First-principles data

vdW-DF-C09 gives STeW (P1, No. 1) (remark: doubtful: it includes the strain energy of another functional's geometry) a formation enthalpy of -0.50 eV atom⁻¹.

MACE-MPA-0 (machine-learned potential) predicts that SrAg4CaO4 (C2) has a formation enthalpy of -1.27 eV atom⁻¹.

DFT-PBE gives Al4As2NP (R3m, No. 160) a formation enthalpy of -0.46 eV atom⁻¹.

DFT-PBE gives CoMn2Pd (Pmmm, No. 47) (remark: not the ground state; doubtful: it includes the strain energy of another functional's geometry) a formation enthalpy of 0.28 eV atom⁻¹.

DFT-PBEsol predicts that CdSSeZn (Pmm2, No. 25) has a formation enthalpy of -0.66 eV atom⁻¹.

SevenNet-l3i5 (machine-learned potential) predicts that Bi2PbSnO6 (P4/mmm) has a formation enthalpy of -0.75 eV atom⁻¹.

vdW-DF-cx predicts that CsAgMoS4 (F-43m) (remark: doubtful: it includes the strain energy of another functional's geometry) has a formation enthalpy of -0.54 eV atom⁻¹.

DFT-PBE predicts that O2SnZn (C2/m, No. 12) has a formation enthalpy of -1.03 eV atom⁻¹.

DFT-r2SCAN gives CGe5Sn4 (R3m, No. 160) (remark: doubtful: it includes the strain energy of another functional's geometry) a formation enthalpy of 0.42 eV atom⁻¹.

DFT-PBE gives AlB2Ir5Mn2 (P4/mbm, No. 127) a formation enthalpy of -0.40 eV atom⁻¹.

DFT-r2SCAN predicts that ordered Ge0.25Si0.75O2 (Pmm2, No. 25) (remark: doubtful: it includes the strain energy of another functional's geometry) has a formation enthalpy of -2.63 eV atom⁻¹.

DFT-PBEsol gives Ag2PdSnO4 (I-4m2) a formation enthalpy of -0.51 eV atom⁻¹.

rVV10 predicts that PbGe4STe4 (R3m) has a formation enthalpy of -0.22 eV atom⁻¹.

MACE-MPA-0 (machine-learned potential) gives GaSe (P63/mmc, No. 194) (remark: doubtful: it includes the strain energy of another functional's geometry) a formation enthalpy of -0.34 eV atom⁻¹. In the lab, GaSe (phase not stated) shows a formation enthalpy of -38 kcal/mol (298 K).

DFT-PBE gives MoOs2Al (Fm-3m) a formation enthalpy of -0.09 eV atom⁻¹.

SevenNet-0 (machine-learned potential) predicts that CoMoNiSi6 (P3m1, No. 156) has a formation enthalpy of -0.43 eV atom⁻¹.